DFT results

* monoclinic HfO2, defect pair of a Lu atom occupying a Hf lattice site and an Al atom occupying a Hf lattice site, charge -1, spin 1/2, about C1 symmetry: r²SCAN on HSE06 geometries (remark: this charge is never the stable one) total net spin on aluminum atoms -0.01 electrons, total net spin on hafnium atoms -0.02 electrons, total net spin on lutetium atoms 0.01 electrons, total net spin on oxygen atoms 1.01 electrons
* Te1 Zn1, In atom occupying a Zn lattice site, charge +1, no free-carrier scattering, 1e20 defects/cm³: HSE06 (partly with r²SCAN force constants) + T-matrix and Boltzmann transport (remark: the same calculation in r2SCAN missed its lab check on dopants that give free carriers; the defect's scattering is probably a little low; the change in the bonds probably reaches beyond the atoms calculated) average phonon-defect scattering rate at 0.5 THz 0.029 ns⁻¹, average phonon-defect scattering rate at 1 THz 0.90 ns⁻¹, average phonon-defect scattering rate at 1.5 THz 17 ns⁻¹, average phonon-defect scattering rate at 2 THz 13 ns⁻¹
* InSb (F-43m), in shear on (111) along [11-2], other stresses relaxed: r²SCAN (remark: not checked against measurements) critical engineering shear strain at the stress peak 31.5 %
* N adatom on Cu(111), the most weakly bound atom of an adsorbed layer of 9.9 N atoms/nm² (5 per cell), with the others left on the surface, most stable site: rev-vdW-DF2 (remark: the layer reconstructs the surface, and other reconstructions may be lower; metastable, as a structure with two adatoms bonded lies lower) largest N-induced displacement of a host atom (all N atoms in the cell combined) 1.43 angstrom, total strain energy of the substrate in the simulation cell, arising from all its N atoms 2.71 eV